HfMoSn2S8 [C2/m] was studied in r2SCAN meta-GGA (remark: without LO-TO splitting), where its maximum zone-center phonon frequency (no LO-TO splitting) equals 340 1/cm. Y₂Rh₂Sb [Immm, #71] was studied in r2SCAN meta-GGA, where its ΔEf equals -1.0 eV/atom. Within DFT (PBEsol), Sc4TiO8 [C2/m] (+1.5% biaxial strain in the (010) plane, other dimensions held) is found to have a min. optical phonon freq. at Γ (imag. as negative) of -198.4 1/cm, a direction-averaged optical dielectric constant of 4.831 and a polarization-averaged long-wavelength refractive index of 2.198. Within r2SCAN meta-GGA, W5TiN6 [P3m1] is found to have a ΔEf of -0.4 eV/atom. Within r2SCAN+SOC, CsBiN [C2/m, #12] is found to have a computed Eg of 0.0 eV. Within DFT-LDA, CsZnI₃ [Cmc2₁, #36] is found to have a bulk modulus K of 13 GPa. Within HSE06 hybrid DFT, Zn2HfO4 [C2/m] (+0.5% biaxial strain in the (010) plane) (remark: without LO-TO splitting) is found to have a maximum zone-center phonon frequency (no LO-TO splitting) of 733 1/cm. Within DFT (PBEsol), Sc₇AlN₈ [I4/mmm, #139] is found to have a modulus of rigidity (Hill average) of 164.9 GPa, an isotropic Young's modulus in the Voigt–Reuss–Hill (VRH) scheme of 393.6 GPa, a C11 of 415.7 GPa, a C12 of 107.9 GPa, a C13 of 114.8 GPa and a C33 of 422.1 GPa.